Simulation summary

Crystal; Symmetry; Case; Method; Remark; Formation energy [eV]
K2NaAg3C6N6; #162; neutral Ag-site vacancy (V(Ag)), relative to the pure elements, supercell of 36 atoms; PBEsol; -; 2.0
Hf2AgZn2; P4/mbm; neutral N interstitial, 30-atom cell, from the pure elements; r2SCAN; doubtful; -2.0
Pd3Au2In2; R-3m; neutral Pd vacancy (14-fold site), 28-atom cell, from the pure elements; PBEsol; -; 1.2
LaBiRu2O6; #44; neutral O-site vacancy (V(O)) (site 3 of 3), relative to the pure elements, supercell of 30 atoms; SevenNet-0 (machine-learned potential); -; 3.8
Ta2Pt9Ni; #123; neutral Pt on the Ta site (Pt(Ta)), relative to the pure elements, supercell of 24 atoms; r2SCAN; -; 3.2
PdZn2F6; P-31m; neutral Xe interstitial, 27-atom cell, from the pure elements; SevenNet-l3i5 (machine-learned potential); -; 4.2
As3Se2; #166; neutral As-site vacancy (V(As)) (3-fold site), in the arsenic-rich limit, using a cell of 35 atoms; PET-OMat-S (machine-learned potential); doubtful: it includes the strain energy of another functional's geometry; 0.5
germanium phosphide (GeP); -; neutral Ge on the P site (Ge(P)) in a sheet, in the phosphorus-rich limit, using a cell of 48 atoms; PBEsol; doubtful: a missing or small moment may come from starting with too little spin, or none; 1.2
sodium bismuth titanate (NaBiTi2O6); #99; neutral native O interstitial (O(i)), relative to the pure elements, supercell of 30 atoms; TPSS; doubtful: it includes the strain energy of another functional's geometry; 0.8
Mg2Zn4S5Se; Cm; neutral S vacancy (site 1 of 5), 36-atom cell, from the pure elements; r2SCAN; -; 4.3
MgLa2Y; #12; neutral La-site vacancy (V(La)) (13-fold site), relative to the pure elements, supercell of 32 atoms; MACE-MPA-0 (machine-learned potential); -; 1.6
La4InCl5; #12; neutral La-site vacancy (V(La)) (next to 5 Cl and 1 In), relative to the pure elements, supercell of 30 atoms; r2SCAN; -; 1.0